Calculated properties

With the study of a defect (r²SCAN, against HSE06's band edges, with one trapped carrier's self-interaction removed), we obtain for the magnesium interstitial in Sr3W2O9 (C2/c, no. 15) a mid-gap defect formation energy in the most favourable chemical-potential limit of 0.09 eV and a formation energy of the interstitial with the Fermi level at midgap, referenced to the pure element of -2.69 eV. With r²SCAN+rVV10, we obtain for ordoñezite (zinc antimonate) an elongation of the Wulff shape of 1.243, an equilibrium crystal shape (ECS) flatness of 1, a surface area fraction of the dominant form on the equilibrium crystal shape of 29 %, a mean surface energy of the equilibrium morphology of 1.65 J/m2, an energy of formation for a particle 5 nanometres in size of -1.527 eV per atom and a sphericity of the Wulff shape of 0.95. With r2SCAN, we obtain for MgTi3N (Pm-3m, no. 221) an average volume per atom of 15 A^3/atom. Calculations on cobalt dioxide (I4/m, no. 87) with HSE06 yield a formation energy of -0.8 eV per atom. Calculations on a Mn3Fe9Rh(012) slab (P1, no. 1) with r2SCAN yield a surface energy per unit area of 2.4 J/m2. Calculations on Mg3MnO4 (Cmmm, no. 65) with r²SCAN+U yield a calculated VBM–CBM gap of 3.1 eV. With r2SCAN, we obtain for Zn5Al2S8 (C2) a magnetic moment of 0.0 Bohr magnetons per atom. With r2SCAN, we obtain for 4H-strontium manganite a shear modulus of elasticity of 82 GPa and a modulus of elasticity of 205 GPa. Calculations on La2Ga6Al (P-3m1, no. 164) with r2SCAN yield a K_0 of 74 GPa. Calculations on Li4PdSn (Cmcm, no. 63) with r2SCAN yield a volumetric mass density of 4.41 g cm⁻³, an energy relative to competing phases of 3 meV atom⁻¹, a cohesive energy of 2.72 eV per atom and a total density of states (TDOS) at E_F of 0.25 per eV per atom. Calculations on BaIn (R-3m, no. 166) with r²SCAN+rVV10 yield a K_0 of 16 GPa. With r2SCAN, we obtain for Zn8Be7AuS16 (P1, no. 1) a formation energy of -1.0 eV per atom. With r2SCAN, we obtain for the nitrogen interstitial in RbPrB12 (Fm-3m, no. 225) (remark: 4f moments left out) an interstitial nitrogen binding energy of -1.31 eV, a V(host + one N atom) − V(host) of 16.3 Å³ and a change in total magnetization of the cell upon insertion of one N atom of 0.00 μ_B. With r2SCAN, we obtain for a strontium metaniobate(311) slab (Pbcn, no. 60) a surface energy per unit area of 0.9 J/m2. Calculations on PtAl15W8O48 (C2, no. 5) with HSE06 yield a formation energy of -2.5 eV per atom. Calculations on manganostibite (Mn7SbO8(AsO4)) with r²SCAN+U yield a calculated VBM–CBM gap of 1.1 eV.